Simulation summary

HSE run on LaAgSi (I4₁md, tetragonal), +2.4% biaxial strain in the (001) plane finished: calculated energy band gap = 0.00 eV
HSE run on Sc₂AuCu (Fm3̄m, cubic) finished: calculated energy band gap = 0.00 eV
r²SCAN run on ordered BaHf₀.₅Zr₀.₅O₃ (P4/mmm, tetragonal), -2.4% biaxial strain in the (001) plane, other dimensions held finished: calculated energy band gap = 3.95 eV
r²SCAN+rVV10 run on Sc4Ag4AlGa3 (Imm2) finished: calculated energy band gap = 0.00 eV
HSE run on MoAg8 (I4/mmm) finished: calculated energy band gap = 0.00 eV
HSE run on LiFe₂IO₆ (R3, rhombohedral), on the lattice of LiNi2IO6 finished: calculated energy band gap = 2.56 eV
WC run on Sc2HfN (Immm) finished: calculated energy band gap = 0.00 eV
HSE run on Mo2GaC (P63/mmc), on the lattice of Hf2GaC finished: calculated energy band gap = 0.00 eV [measured: unstrained Mo2GaC (MAX phase): band gap 0 eV (a metal, no gap)]